Within r2SCAN meta-GGA, W solute atom at the [1-10]-axis Σ3 symmetric tilt CSL boundary on the (112) plane of bcc Mo (substituting on the most open Mo site, one solute atom per 0.73 nm²) (remark: this method missed its lab check) is found to have an E_seg vs. substitutional solute in bulk Mo (E_seg < 0: segregation favored) of 0.01 eV.